Simulation summary

[r2SCAN+rVV10] Ca5Sn2As6 (Pbam): theoretical bandgap energy = 0.3 eV